1. gaseous Rh(Me-amd)(SiH2Cl)Cl(CO), Me-amd: N,N'-dimethylacetamidinate: ωB97X-D3(BJ) permanent electric dipole moment (μ) 4.67 D
2. gaseous TaH4(CH3O): ωB97X-D3(BJ) permanent electric dipole moment (μ) 2.88 D
3. gaseous Ni(SiH3)(NO): ωB97X-D3(BJ) (remark: spin-contaminated) permanent electric dipole moment (μ) 2.77 D
4. gaseous RhH(hfac)(OH)(CO)2, hfac: hexafluoroacetylacetonate: ωB97X-D3(BJ) permanent electric dipole moment (μ) 4.12 D
5. gaseous Re(C2H5)F5: ωB97X-D3(BJ) permanent electric dipole moment (μ) 3.34 D
6. gaseous SiHCl(CH2CH3)2: ωB97X-D3(BJ) permanent electric dipole moment (μ) 2.16 D
7. gaseous Na3(C7H18NSi)3 (C7H18NSi has SMILES CC(C)(C)[N-][Si](C)(C)C), from the crystal with space group P-1, 2 formula units per primitive cell, an ordered model of a disordered crystal: rev-vdW-DF2 net dipole moment 0.57 D, average sodium–nitrogen bond length 2.357 Å, average Na-Na separation across bridges 3.495 Å
8. gaseous IrH(acac)(SH)(CO)2, acac: acetylacetonate: ωB97X-D3(BJ) permanent electric dipole moment (μ) 3.90 D